| crystal | symmetry | method | remark | result |
|---|---|---|---|---|
| tetragonal Pt2Ni4Al3Ge3 | I4/mmm | HSE | - | density of states N(E) averaged over approximately E_F ± 0.4 eV 0.264 states/eV per atom |
| trigonal ScAl5N6 | P31m | DFT-LDA | doubtful: it includes the strain energy of another functional's geometry | ΔE_f -1.71 eV per atom |